First-principles data

Task: estimate the r2SCAN + dilute-defect thermodynamics result for niobium trialuminide (Al3Nb) in I4/mmm, No. 139 (0.2 at.% excess Nb, D022 structure) (remark: this method missed its lab check on diffusion in compounds; uses lower magnetic states in which it wasn't relaxed).
Answer: effective activation energy for diffusion in the basal plane via the Nb antisite-vacancy pair at 300 °C (formation + migration) 2.70 eV